compound  system  method  remark  result
amorphous Al₂O₃ sandwiched between W(110) electrodes with 6.2 additional O atoms/nm²  O atom (bonded to 3 Al at 1.78 to 1.91 Å; 3.7 Å into the amorphous Al2O3 from the electrode's outer plane) in a stack  r²SCAN  one small model of the interface; the stack has a lower, rebuilt form  net atomic charge of O from Bader analysis of the ground state -1.72 e; electron gain Δn at the core-hole site (bands within ~1 eV of EF) 0.00
gaseous SiEtF2  name: ethyldifluorosilicon  CCSD(T)//ωB97X-D3(BJ)  -  electron affinity E(optimized neutral) − E(optimized anion) 1.64 eV